| crystal | case | functional | remark | back-bond strength as mean ICOHP before modification, In–P bonds that stay intact at surface In bonding to 1 added Cl [eV] | ICOHP_avg,after of retained In–P back bonds for surface In coordinated by 1 added Cl [eV] |
|---|---|---|---|---|---|
| Cl/InP(110) with 16.3 Cl atoms nm⁻² adsorbed on the originally clean surface | periodic surface cell, 1.47 nm² in area | r2SCAN+rVV10 | a rebuilt layer, which a real surface needn't reach; from a provisional projection | -4.35 | -4.64 |